Relaxed structures from a DFT study of the etch step (*N)2(*NH)Si(NH2) + HF(g) → (*N)2SiF(NH2)···*NH2 (HF adding across the Si-N back bond (to *NH), with a neighbouring group of the surface as the proton's relay) on amorphous Si3N4 with 4.3 NH2 and 4.3 NH per nm²

They can include metastable forms, forms that only their symmetry keeps from distorting, and reference structures, such as a clean host or a free molecule. Many lattices were held, and may come from another functional. Learned potentials proposed many of the starting structures, and made any amorphous part.

A slab (1 F, 29 H, 46 N and 31 Si atoms), relaxed in r2SCAN+rVV10 with the first 39 atoms held:
107
Lattice="10.7284 0 0 0.5929 10.8538 0 0 0 22.5" pbc="T T F"
H 2.188 4.547 6
H 5.754 2.33 6.18
H 10.494 4.261 6.169
H 3.997 7.335 6.398
H 6.981 8.052 6.418
H 3.483 2.948 6.589
H 6.258 10.457 6.727
H 5.228 4.859 6.786
Si 1.007 4.577 6.898
H 1.956 8.568 7.009
H 10.335 1.802 7.179
N 3.734 6.919 7.282
Si 5.192 1.868 7.478
N 3.711 2.662 7.536
N 8.811 6.255 7.483
H 2.967 10.382 7.474
N 5.474 0.144 7.553
H 8.732 0.884 7.606
H 11.187 8.916 7.608
N 0.959 6.191 7.706
Si 7.428 7.49 7.714
N 8.138 0.096 7.828
Si 4.791 5.75 7.882
Si 2.231 7.385 7.867
N 10.335 8.554 8.019
N 1.193 3.546 8.275
Si 10.277 6.88 8.401
N 3.258 10.443 8.433
Si 10.619 2.415 8.501
N 6.178 6.616 8.522
Si 6.697 0.455 8.707
N 6.376 2.136 8.839
Si 2.889 3.427 8.774
Si 9.291 9.658 8.783
Si 8.696 4.95 8.914
N 7.897 8.588 8.904
N 9.094 3.269 8.985
N 3.942 4.813 9.137
N 2.371 7.853 9.543
Si 2.264 0.796 9.612
N 0.543 1.139 9.556
Si 3.481 9.26 9.633
Si 7.492 3.038 9.833
N 9.808 5.943 9.789
N 7.267 4.742 9.879
N 3.075 2.263 9.998
N 4.978 8.642 10.016
Si 6.639 8.918 10.036
Si 6.426 6.205 10.219
N 7.098 10.535 10.338
N 9.64 10.54 10.307
Si 3.917 5.097 10.821
N 3.417 10.562 10.807
Si 10.531 0.258 10.882
Si 1.955 7.073 11.103
N 7.023 7.6 11.094
N 5.008 6.281 11.236
N 2.296 5.348 11.29
N 7.793 2.492 11.471
Si 10.012 5.759 11.467
Si 8.418 10.35 11.501
Si 3.65 2.451 11.621
N 4.634 3.792 11.6
Si 4.719 7.937 11.625
N 0.964 9.68 11.598
N 11.089 7.076 11.717
N 10.505 4.119 11.894
N 4.73 1.264 12.232
Si 9.441 2.748 12.232
N 3.037 7.984 12.151
N 10.494 1.347 12.258
Si 4.374 10.698 12.254
Si 1.456 4.282 12.416
Si 10.617 8.581 12.406
N 8.94 8.886 12.353
H 5.076 4.04 12.48
N 8.683 6.031 12.485
Si 6.43 1.794 12.558
N 2.219 2.705 12.582
Si 7.896 7.525 12.556
N 5.277 9.277 12.605
Si 2.13 9.351 12.835
N 7.39 0.417 12.89
Si 1.291 1.388 13.205
N 2.939 10.816 13.313
H 8.596 5.504 13.359
H 5.492 9.058 13.572
H 7.817 10.677 13.692
N 6.171 2.823 13.886
N 1.477 5.101 13.926
N 0.84 8.802 13.864
N 9.058 2.905 13.994
N 7.036 7.53 14.049
H 2.215 5.771 14.089
H 6.705 3.631 14.217
H 8.461 2.124 14.276
H 5.286 2.735 14.363
H 8.554 3.831 14.379
H 9.959 2.766 14.492
H 7.109 6.628 14.528
H 0.93 8.066 14.553
H 7.291 8.259 14.704
N 0.8 1.821 14.824
H 1.21 4.629 14.777
F 7.82 4.864 14.826
H 0.348 1.046 15.303
H 1.596 2.093 15.392
